With r2SCAN+rVV10, we obtain for a single Ta atom adsorbed on the Au(111) surface at a biaxial tensile strain of 3% (remark: a lower site may have been missed; the adatom is metastable, as it's lower once it enters or rearranges the surface) an energy change for site exchange with a surface atom of -2.128 eV.